Computed values

[r²SCAN+rVV10] α-cristobalite SiO2(101) with 4.9 single silanols per nm², band of the torsion of OH bonded to Hf (one mode per cell) at the reacting site before the step Hf-O-H* + SiH(NMe2)3 → Hf-O-SiH(NMe2)2* + HNMe2 (earlier: HfCl4 binds at O-H and loses Cl as HCl, then H2O replaces the grafted group's Cl with OH, releasing HCl (three times)), 1.6 nm² cell (remark: such values missed their lab check in r2SCAN+rVV10; less sure, as it couples to atoms that were held): harmonic wavenumber = 429 cm-1, harmonic wavenumber with D in place of H = 328 cm-1
[r2SCAN meta-GGA] ferroelectric orthorhombic hafnia, pair made of H at an interstitial site and Sc replacing Hf, charge 0, C1 symmetry, local vibrational mode: the 3rd highest of 3, a bend or wag of H across its bond to O (remark: may lie within the host's longitudinal optical band): harmonic wavenumber = 799 cm-1
[r²SCAN+rVV10] Ge(100)-2×1 saturated with one OH and one H per dimer (OH groups aligned on one side of the row), gain peak (mostly the bend of OH bonded to Ge) in the infrared difference spectrum (after less before, reacting groups only, field normal to the surface, 20 cm-1 line width) of the step O-H* + Hf(NMe2)4 → O-Hf(NMe2)3* + HNMe2, 1.3 nm² supercell (remark: the product may have lower forms): harmonic wavenumber = 1133 cm-1
[HSE06 at r²SCAN's lattice] zinc(II) oxide, pair made of a Zn self-interstitial and N replacing O, charge +1, C1 symmetry, local vibrational mode: the highest of 3 found about its light atoms, mainly a stretch of Zn-N (remark: its lab check passed, but had no case like this): harmonic wavenumber = 672 cm-1
[rev-vdW-DF2] pristine Al(111) slab, band of the Hf-N stretch of N bonded to two C and Hf (mixed with the rock of CH3 bonded to N; 2 modes per cell) at the reacting site after the step Hf(NMe2)4 → Hf(NMe2)3* + NMe2*, 1.1 nm² supercell (remark: such values missed their lab check in r2SCAN+rVV10; the product may have lower forms): harmonic wavenumber (intensity-weighted mean) = 518 cm-1
[DFT (PBEsol)] amorphous InGaZnO₄ slab bearing 6.9 OH per square nanometer of surface, band of the bend of OH bonded to Ga and In (mixed with the bend of OH bonded to two Zn; the 3rd highest in wavenumber of 4 such; one mode per cell) at the reacting site before the step O-H* + MoO2Cl2 → O-MoO2Cl* + HCl, 1.2 nm² supercell (remark: such values missed their lab check in r2SCAN+rVV10; one small patch, and a learned potential made the glass): harmonic wavenumber = 837 cm-1
[DFT (PBEsol)] pristine Ir(111) slab, band of the rock of CH3 bonded to Ir (2 modes per cell) at the reacting site after the step SiMe3* → SiMe2* + Me* (earlier: SiMe3(NMe2) dissociates at its bond to NMe2), 1.0 nm² supercell (remark: such values missed their lab check in r2SCAN+rVV10; the product may have lower forms): harmonic wavenumber (intensity-weighted mean) = 726 cm-1
[PBEsol at r²SCAN's lattice] gallium(III) nitride, pair made of P replacing N and Mn replacing Ga, charge +2, C3v symmetry, local vibrational mode: the 2nd highest of 2, 2-fold degenerate, in a phonon gap (remark: its lab check passed, but had no case like this): harmonic wavenumber = 400 cm-1